Calculated properties

Ca5O14SrV4 in Amm2, orthorhombic; r2SCAN (remark: doubtful: the cell and its end members may not have kept one structure); Sr3V2O7–Ca3V2O7 mixing energy (I4/mmm endmembers as reference) 9.010 meV per atom